Simulation summary

Compound; System; Theory; Remark; Result
a (100) superlattice of rutile TiO2 and SiO2; 1 and 1 cation planes in turn, stress-free, space group Cmmm, the ideal rutile cell's axes; r²SCAN+rVV10; not checked against measurements; "cell parameter a 4.413 Å; cell length b 4.413 Å; unit-cell edge length c 2.787 Å; cell volume per formula unit 27.13 Å3; largest absolute difference between a cell angle and 90° 0.6 °"
N on O's site in amorphous InGaZnO4; at an O site originally bonded to Ga at 1.85 Å, Ga at 1.86 Å, Zn at 2.11 Å, Fermi level at the conduction band minimum, against ½N2 and ½O2; DFT-r2SCAN; "a learned potential made the glass; not checked against measurements, and a related check on crystals missed; one site in one model"; energy of formation for charge state -1 3.96 eV
reaction HCl* + O* → OH* + Cl* on Ru/Si-terminated CsCl-type RuSi(110); -; rev-vdW-DF2; not checked against measurements; ΔE_r (each adsorbed species calculated separately) -0.68 eV
methylated amorphous SiO2 as a model for SiOCH, with 2.8 Si–CH3 nm⁻² and 1.4 OH nm⁻²; "reaction O-[C3H9Si]* + CoCp2 → O-Co(C5H5)* + [C3H9Si]C5H5 (CoCp2 = bis(cyclopentadienyl)cobalt) at a full inhibitor layer of (dimethylamino)trimethylsilane (bound by SiMe3(NMe2) + H* → SiC3H9* + C2H7N; 0.7 per nm²), 1.45 nm² surface unit cell"; optB88-vdW//r²SCAN+rVV10; "not checked against measurements; one patch of a glass that a learned potential made; the slab may have a lower form"; reaction energy from the separated reactants to the adsorbed products 1.02 eV
zincblende SiGe; vacancy–H defect pair (V_{Si}–H_{i}), an ordered alloy, charge 0, spin 1/2, about Cs symmetry, nucleus: Si with 4 Ge at 2.40 to 2.41 Å, 6.08 Å from the atom with the most spin, mean of 2 alike; r²SCAN on HSE06 geometries; the isotropic part lacks core polarization; "²⁹Si isotropic hyperfine coupling constant -14.4 MHz; anisotropic ²⁹Si hyperfine constant b (A∥ = a + 2b) -2.50 MHz"
single Ru impurity in hydrogenated a-SiC with 42% H; E_F at midgap; DFT-r2SCAN; "not checked against measurements; the glass is a bond-switching model"; thermodynamically stable charge state 0.00 e
CHC* dissociation into CH* and C* on the Al/Ir-terminated IrAl(110) surface; -; rev-vdW-DF2; this method missed its lab check; transition-state energy relative to the adsorbed reactant 2.07 eV
a shorted capacitor of tetragonal (P42/nmc) ZrO2 (100) between Si-ended CoSi2(001) electrodes; 8 cation planes thick, clamped to the polar phase's lattice, pseudocubic indices, fourfold axis in the plane along the polar phase's long axis, fluorite-type CoSi2 strained to fit the film, abrupt single-domain model; LDA on r²SCAN+rVV10 geometries; "not checked against measurements; the film's middle turned polar"; E(capacitor) − E(same capacitor, polar film) 4 meV per formula unit